Calculated properties

Ca3Y3ScS8 in R-3m by r²SCAN => ε<sub>2</sub> at 3 eV excluding the intraband (Drude) term 0.41, ε<sub>2</sub> at 5 eV excluding the intraband (Drude) term 4.1
ZnInP in R-3m by r²SCAN => ε<sub>2</sub> at 3 eV excluding the intraband (Drude) term 17, ε<sub>2</sub> at 5 eV excluding the intraband (Drude) term 8.1